Simulation summary

Q: What does DFT-PBEsol give for vanadium gold tin carbide (V4AuSnC2) (P-6m2)?
A: The bulk modulus is 191 GPa.

Q: What does PET-MAD-S 1.6 (machine-learned potential) give for the Sc-Hf-Pt compound Sc2HfPt2 (P-3m1)?
A: The bulk modulus is 126 GPa.

Q: What does PET-OMAD-S (machine-learned potential) give for Ti2SiGe (Pmmm)?
A: The bulk modulus is 128 GPa.

Q: What does DFT-PBEsol give for ZrHfGe2O8 (I-4)?
A: The bulk modulus is 230 GPa.

Q: What does SevenNet-l3i5 (machine-learned potential) give for the V-Rh-Ni compound VRh2Ni (P4/mmm)?
A: The bulk modulus is 225 GPa.

Task: estimate the HSE12s result for the Lu-In-Al compound LuIn2Al (P4/mmm).
Answer: bulk modulus 64 GPa

Task: estimate the DFT (LDA) result for the Hf-Zr-Cu compound HfZr2Cu (P4/mmm).
Answer: bulk modulus 124 GPa

Q: What does DFT-PBEsol give for Ba2CaMg6Sb6 (P-31m)?
A: The bulk modulus is 40 GPa.